{"formula": "Sr5Ga2Bi", "sg": "Fmmm", "case": "Al substituting for Ga, 1 in 8", "xc": "PET-OMat-S (machine-learned potential)", "substitution energy [eV]": 0.52}
{"formula": "Al₂MnWO₈", "sg": "Cmmm", "case": "(0 1 0) surface plane, 9.7-Å-thick slab", "xc": "HISS", "ionization energy [eV]": 8.85}
{"formula": "Ge₂Te₃", "sg": "R-3m", "case": "(11-20) surface plane, 4.1-Å-thick slab", "xc": "DFT (LDA)", "remark": "doubtful: it includes the strain energy of another functional's geometry", "surface energy [J/m2]": 0.42}
{"formula": "Fe4CoAl2", "sg": "R-3m", "xc": "DFT-HSE06", "density of states within about 0.2 eV of the Fermi level [states/eV per atom]": 0.449, "spin polarisation near the Fermi level [%]": -44.06, "largest spin moment on one atom [μB]": 2.934}
{"formula": "Sr₂RuGa", "sg": "R3m", "xc": "DFT-PBEsol", "density of states within about 0.4 eV of the Fermi level [states/eV per atom]": 0.701, "shear modulus (Hill average) [GPa]": 9.85, "Young's modulus (Hill average) [GPa]": 26.33, "elastic constant C11 [GPa]": 76.25, "elastic constant C12 [GPa]": 42.85, "elastic constant C13 [GPa]": 9.17}
{"formula": "Sc₄Ga₃Si", "sg": "Pmm2", "case": "point defect Sb_Si, 1/4 substitution", "xc": "DFT-PBEsol", "substitution energy [eV]": 0.05}
{"formula": "LuPtSn", "sg": "P-62m", "case": "(10-10) surface plane, 19.1-Å-thick slab", "xc": "DFT-PBEsol", "work function [eV]": 3.72}
{"formula": "RbPbTlBr₆", "sg": "P312", "case": "(11-20) surface plane, 7.5-Å-thick slab", "xc": "PBEsol+D3(BJ)", "ionization energy [eV]": 6.62}
{"formula": "W2Co2NiRh", "sg": "C2", "xc": "HSE12s", "calculated band gap [eV]": 0.00}
{"formula": "TiTaSi", "sg": "P31m", "case": "point defect As_Si (6-fold site), 1/9 substitution", "xc": "DFT (LDA)", "remark": "doubtful: it includes the strain energy of another functional's geometry", "substitution energy [eV]": 0.06}
{"formula": "YPd2Si", "sg": "P63/mmc", "case": "(11-20) surface, 10.6 Å film", "xc": "PET-MAD-S 1.6 (machine-learned potential)", "surface energy [J/m2]": 1.58}
{"formula": "Ta5W4Pd", "sg": "P4/mmm", "xc": "DFT-PBEsol", "density of states within about 0.4 eV of the Fermi level [states/eV per atom]": 0.757}